DFT results

Crystal, Space group, Case, Theory, Result
Ga2AlSb3, Imm2, "(010) surface, 13.0 Å film", DFT (PBEsol), γ_surf 0.54 J/m^2
Hg3 Se1 Te2, "P3m1, no. 156", -, Stillinger-Weber (force field), average volume per atom 31.8 Å3/atom